Simulation summary

| compound | symmetry | functional | result |
|---|---|---|---|
| ThIrGa | P-62m | PBEsol | density 13.67 g cm⁻³; E_compound − E_competing phases -71 meV/atom; Fermi-level density of states 0.60 per eV per atom |
| Y16Mo15O46(SO2) | P1 | r2SCAN+U | enthalpy of formation -2.90 eV per atom |
| rutile-type IrO2(101) | - | r2SCAN+rVV10 | E_vac − EF 5.36 eV |
| Zn4TeSe2S | I-42m | G₀W₀@r2SCAN, before the exciton | one-shot GW bandgap before subtracting the exciton binding energy 2.85 eV |